TiMoGe2Si2 in C2, monoclinic by DFT (r2SCAN) -> density of states within about 0.2 eV of the Fermi level 0.402 states/eV per atom
BaSrHfTiO6 in F-43m by DFT (PBE) -> density 6.671 g/cm³, mean distance to the nearest neighbour 2.180 Å, lattice constant a 8.168 Å, mean distance from Ti to its 6 nearest neighbours 1.990 Å, mean distance from Hf to its 6 nearest neighbours 2.094 Å
zinc-blende Si0.5Ge0.5 by PET-OMat-S (machine-learned potential) -> shear modulus (Hill average) 53.45 GPa, Young's modulus (Hill average) 128.7 GPa, elastic constant C11 125.2 GPa, elastic constant C12 45.94 GPa, elastic constant C44 65.34 GPa
MnSb2F12, ultrathin sheet by r²SCAN+rVV10 -> largest spin moment on one atom 4.255 μB